crystal & symmetry & case & theory & result & observed \\
\hline
TiWSi$_{2}$ & Pm & +0.8% uniaxial strain along [100] & PBEsol & length of lattice vector a 4.850 Å; lattice parameter b 3.992 Å; cell length c 11.82 Å; calculated density 8.353 g/cm^3; average distance from each atom to its closest neighbor 2.520 Å; shortest Si–neighbor distance in the first coordination shell 2.495 Å & - \\
fluorite-type Ga$_{2}$Pt & - & - & PBEsol & length of lattice vector a 5.920 Å; calculated density 10.71 g/cm^3; average distance from each atom to its closest neighbor 2.564 Å & a = 5.923 Å (cubic) \\